Computed values

We ran r²SCAN on Pd3Zn2Si (space group Cmmm) and found that its imaginary part of the interband dielectric function at 0.5 eV is 51, its imaginary part of the interband dielectric function at 0.75 eV is 45, its imaginary part of the interband dielectric function at 1 eV is 19, its imaginary part of the interband dielectric function at 1.25 eV is 8.9, its imaginary part of the interband dielectric function at 1.5 eV is 5.3 and its imaginary part of the interband dielectric function at 2 eV is 4.2.
We ran r²SCAN on Sc4Rh3 (space group R-3m) and found that its imaginary part of the interband dielectric function at 3 eV is 9.6 and its imaginary part of the interband dielectric function at 5 eV is 10.
We ran r²SCAN on Pd3S2 (space group C2/c) and found that its imaginary part of the interband dielectric function at 3 eV is 7.4 and its imaginary part of the interband dielectric function at 5 eV is 5.2.
We ran r²SCAN on Sc2Ni2Sn (space group P4/mbm) and found that its imaginary part of the interband dielectric function at 0.5 eV is 49, its imaginary part of the interband dielectric function at 0.75 eV is 49, its imaginary part of the interband dielectric function at 1 eV is 39, its imaginary part of the interband dielectric function at 1.25 eV is 27, its imaginary part of the interband dielectric function at 1.5 eV is 24 and its imaginary part of the interband dielectric function at 2 eV is 20.
We ran r²SCAN on FeNi5 (space group Cmmm) and found that its imaginary part of the interband dielectric function at 3 eV is 13 and its imaginary part of the interband dielectric function at 5 eV is 4.6.
When TiSe (space group Pnma) is calculated with r²SCAN, the imaginary part of the interband dielectric function at 3 eV is 8.1 and the imaginary part of the interband dielectric function at 5 eV is 9.0.
We ran r²SCAN on Ga3Sn (space group Cmcm) and found that its imaginary part of the interband dielectric function at 0.5 eV is 144, its imaginary part of the interband dielectric function at 0.75 eV is 95, its imaginary part of the interband dielectric function at 1 eV is 48, its imaginary part of the interband dielectric function at 1.25 eV is 40, its imaginary part of the interband dielectric function at 1.5 eV is 33 and its imaginary part of the interband dielectric function at 2 eV is 23.
We ran r²SCAN on YVSn (space group P4/nmm) and found that its imaginary part of the interband dielectric function at 0.5 eV is 11, its imaginary part of the interband dielectric function at 0.75 eV is 27, its imaginary part of the interband dielectric function at 1 eV is 21, its imaginary part of the interband dielectric function at 1.25 eV is 20, its imaginary part of the interband dielectric function at 1.5 eV is 19 and its imaginary part of the interband dielectric function at 2 eV is 13.
We ran r²SCAN on BaPd2In5 (space group Immm) and found that its imaginary part of the interband dielectric function at 0.5 eV is 43, its imaginary part of the interband dielectric function at 0.75 eV is 46, its imaginary part of the interband dielectric function at 1 eV is 52, its imaginary part of the interband dielectric function at 1.25 eV is 45, its imaginary part of the interband dielectric function at 1.5 eV is 31 and its imaginary part of the interband dielectric function at 2 eV is 17.
When VRh3Pt2 (space group Cmmm) is calculated with r²SCAN, the imaginary part of the interband dielectric function at 3 eV is 18 and the imaginary part of the interband dielectric function at 5 eV is 5.1.
We ran r²SCAN on Zn14GaAl (space group P4/mmm) and found that its imaginary part of the interband dielectric function at 3 eV is 14 and its imaginary part of the interband dielectric function at 5 eV is 1.6.
We ran r²SCAN on Ba3YbRu2O9 (space group P63/mmc) and found that its imaginary part of the interband dielectric function at 3 eV is 2.7 and its imaginary part of the interband dielectric function at 5 eV is 2.6.
We ran r²SCAN on Ca2IrCuAl (space group Imm2) and found that its imaginary part of the interband dielectric function at 3 eV is 8.8 and its imaginary part of the interband dielectric function at 5 eV is 3.8.
We ran r²SCAN on FeCu4ZnAl2 (space group P4/mmm) and found that its imaginary part of the interband dielectric function at 3 eV is 13 and its imaginary part of the interband dielectric function at 5 eV is 8.0.
We ran r²SCAN on Mn4NiIrAl2 (space group P-4m2) and found that its imaginary part of the interband dielectric function at 0.5 eV is 42, its imaginary part of the interband dielectric function at 0.75 eV is 32, its imaginary part of the interband dielectric function at 1 eV is 20, its imaginary part of the interband dielectric function at 1.25 eV is 18, its imaginary part of the interband dielectric function at 1.5 eV is 17 and its imaginary part of the interband dielectric function at 2 eV is 17.
We ran r²SCAN on Sc3Cu4Sn2 (space group P-62m) and found that its imaginary part of the interband dielectric function at 0.5 eV is 28, its imaginary part of the interband dielectric function at 0.75 eV is 25, its imaginary part of the interband dielectric function at 1 eV is 24, its imaginary part of the interband dielectric function at 1.25 eV is 18, its imaginary part of the interband dielectric function at 1.5 eV is 20 and its imaginary part of the interband dielectric function at 2 eV is 19.